{"compound": "silicon monoselenide", "space_group": "Cmc21, no. 36", "method": "r²SCAN+D4", "calculated density [g/cm3]": 3.62}
{"compound": "Co6Ga5Ge", "space_group": "Cmmm, no. 65", "method": "DFT-r2SCAN", "calculated density [g/cm3]": 9.17, "energy above the lowest-energy combination of other phases [meV atom⁻¹]": 24, "atomization energy per atom [eV per atom]": 4.02, "electronic DOS g(EF) [per eV per atom]": 0.26}
{"compound": "Rb2Zn3GeP4", "space_group": "C222, no. 21", "method": "DFT-r2SCAN", "calculated density [g/cm3]": 4.07, "energy above the lowest-energy combination of other phases [meV atom⁻¹]": 38, "atomization energy per atom [eV per atom]": 2.74}
{"compound": "Sr7Al16GeSi16O64", "space_group": "P-3, no. 147", "system": "no spin", "method": "DFT-r2SCAN", "calculated density [g/cm3]": 3.05, "atomization energy per atom [eV per atom]": 6.37}
{"compound": "Ba16RhZr3Ti12O48", "space_group": "R3m, no. 160", "method": "DFT-r2SCAN", "calculated density [g/cm3]": 6.09, "energy above the lowest-energy combination of other phases [meV atom⁻¹]": 3, "atomization energy per atom [eV per atom]": 6.44}
{"compound": "CuPtPS2", "space_group": "Cmc21, no. 36", "method": "DFT-r2SCAN", "calculated density [g/cm3]": 7.08, "energy above the lowest-energy combination of other phases [meV atom⁻¹]": -45, "atomization energy per atom [eV per atom]": 4.32}
{"compound": "RhPd", "space_group": "R-3m", "method": "DFT-r2SCAN", "calculated density [g/cm3]": 12.14, "energy above the lowest-energy combination of other phases [meV atom⁻¹]": 44, "atomization energy per atom [eV per atom]": 4.73, "electronic DOS g(EF) [per eV per atom]": 1.75}
{"compound": "GaSiSe3", "space_group": "R-3, no. 148", "method": "r²SCAN+rVV10", "calculated density [g/cm3]": 4.85, "energy above the lowest-energy combination of other phases [meV atom⁻¹]": 55, "atomization energy per atom [eV per atom]": 3.71}
{"compound": "calcium ethanedioate", "space_group": "Pmna, no. 53", "method": "DFT-r2SCAN", "calculated density [g/cm3]": 1.95, "energy above the lowest-energy combination of other phases [meV atom⁻¹]": 70, "atomization energy per atom [eV per atom]": 6.06}
{"compound": "Mn3Si4", "space_group": "I4/mmm", "method": "DFT-r2SCAN", "calculated density [g/cm3]": 6.06, "energy above the lowest-energy combination of other phases [meV atom⁻¹]": 101, "atomization energy per atom [eV per atom]": 4.24, "electronic DOS g(EF) [per eV per atom]": 0.40}
{"compound": "K16Si7CSe8S16", "space_group": "Cm, no. 8", "method": "r²SCAN+rVV10", "calculated density [g/cm3]": 2.48, "energy above the lowest-energy combination of other phases [meV atom⁻¹]": 58, "atomization energy per atom [eV per atom]": 3.79}
{"compound": "BiInS2", "space_group": "P21/m, no. 11", "method": "DFT-HSE06", "calculated density [g/cm3]": 6.08, "energy above the lowest-energy combination of other phases [meV atom⁻¹]": 193}